First-principles data

r2SCAN+SOC gives monoclinic Mo$_4$Zr$_4$SiGe$_3$ [Pm] (remark: doubtful: it includes the strain energy of another functional's geometry) a formation energy referenced to the Pnma phases of ZrMoSi and ZrMoGe of -0.901 meV/atom.